DFT results

Cs2RbTe2 (space group R-3m) / r2SCAN+rVV10 / density: 4.18 g/cm³ / cohesive energy: 2.62 eV/atom
CoO2 (space group R-3m) / r²SCAN (remark: the magnetic order is undecided) / net moment: 0.00 μB/atom
Ca2YNbO6 (space group R3) / the Bethe-Salpeter equation (on r2SCAN's bands) / binding energy of the lowest singlet exciton by the Bethe-Salpeter equation: 1.551 eV / height of the first bright exciton above the lowest singlet: 287 meV / separation of the lowest singlet from the first that isn't dark: 96 meV / total oscillator strength of the first bright exciton: 0.16 per nm³ / best-polarised oscillator strength of the first bright exciton: 0.5 per nm³ / height of the lowest singlet exciton above the lowest triplet: 212.9 meV
EuBi2O4Cl (space group P4/mmm) / GGA-PBE / density: 7.86 g/cm³ / energy above competing phases: -57 meV/atom / cohesive energy: 4.43 eV/atom
brownmillerite Sr2Co2O5 (space group Ima2) / r²SCAN / density: 5.30 g/cm³ / energy above competing phases: 35 meV/atom / cohesive energy: 5.13 eV/atom / states at Fermi level: 0.20 per eV per atom
BeSiO3 (space group Cc) / HSE / theoretical band gap: 7.50 eV
NaTa3O8 (space group Ibam) / r²SCAN / energy of formation: -3.02 eV/atom
CsRbTe (space group Pnma) / HSE06, on r2SCAN's cells / HSE06 gap's slope with pressure: 249.4 meV per GPa